{"formula": "H transport along the Σ11 (113)/[1-10] symmetric tilt grain boundary in face-centred cubic Rh", "xc": "r2SCAN meta-GGA", "remark": "this method missed its lab check", "segregation energy relative to the most stable site in bulk Rh (negative = favourable) [eV]": -0.17}